{"formula": "OH adsorbed on fluorinated monoclinic ZrO2(001) with 7.5 bridging F per nm²", "case": "coverage 0.93 per nm², intact", "xc": "r²SCAN+rVV10", "shortest bond from adsorbate O to surface Zr [Å]": 2.15, "largest change in O-H bond length on adsorption [Å]": -0.005}